Mg2Au2In in P4/mbm
functional: r²SCAN
atomic volume: 19.5 Å^3/atom

monoclinic Ag4SBr2 in P2_1/m, monoclinic
functional: r2SCAN+rVV10
calculated direct band gap: 1.47 eV